Computed values

Q: What does r2SCAN ΔSCF give for a Zn atom (neighbours O at 1.92, 1.98, 2.01 and 2.02 Å; nearest metal Zn at 2.85 Å) in amorphous In-Ga-Zn oxide (In:Ga:Zn = 3:1:1) (defect-free, quenched sample 5) (remark: not checked against measurements; a learned potential made the glass)?
A: The core-level Zn 2p binding-energy shift (relative to its element's mean in the defect-free film) is 0.12 eV.